crystal, theory, remark, result
AlI₃ adsorbed on the Al/Co-terminated CoAl(110) surface, rev-vdW-DF2, an adsorbate has partly split, zero-point energy change on adsorption 0.01 eV; net Bader charge on the adsorbate 0.05 e; work function change on adsorption (one adsorbate per 0.91 nm²) -0.22 eV; highest harmonic wavenumber of the adsorbate 419 cm-1
CH3C(O)CHCCH2 adsorbed on Al/Sc-terminated Al3Sc(111), rev-vdW-DF2, -, zero-point energy change on adsorption 0 eV; net Bader charge on the adsorbate -2.71 e; work function change on adsorption (one adsorbate per 1.16 nm²) -0.51 eV; highest harmonic wavenumber of the adsorbate 3042 cm-1